{"compound": "free-standing HfO₂ slab (parent phase: antipolar orthorhombic Pbca, orientation: (010), cation layers: 6)", "system": "indexed on a 10.0 × 5.2 × 5.0 Å cell, with 2 × (O replaced by NH) on each face per 50 Å² cell", "method": "one-shot HSE06 on r2SCAN+rVV10 orbitals and geometries", "remark": "this method missed its lab check; sensitive to the arrangement of H; the k-mesh can miss a band edge", "ionisation energy from the bulk band edge (mean of both faces) [eV]": 8.71}